Within HSE06@PBE, the (100) surface of Te8S [C2] (11.0 Å film) (remark: doubtful: the k-points may have missed a band edge, or a crossing of bands) is found to have a CBM depth below vacuum of 3.7 eV.
A 2D form of β-CdH₂O₂ (3L) was studied in DFT (LDA), where its CBM depth below vacuum equals 2.7 eV.